Formula; Space group; Functional; Imaginary part of the interband dielectric function at 3 eV; Imaginary part of the interband dielectric function at 5 eV
SrMgCu₂Zn intermetallic; #44; r2SCAN; 6.2; 2.7